Computed values

Crystal & Symmetry & System & Functional & Result \\
\hline
CsNbB$_2$O$_6$ & Pmn2$_1$ & W$_{Nb}$ center, in the growth environment that most promotes this defect & r2SCAN with HSE06 band edges & formation energy at the VBM for charge state +1 -3.25 eV; formation energy at the VBM for charge state 0 0.86 eV; formation energy at the VBM for charge state -1 5.27 eV \\
Ba$_3$Rh(CN)$_3$ & P6$_3$/m & at a temperature of 300 K & DFT-r2SCAN & 100 × τ$_{4ph}$⁻¹/τ$_{total}$⁻¹ for heat-carrying modes 17; percent of lattice heat conduction due to interband phonon tunneling 7 \\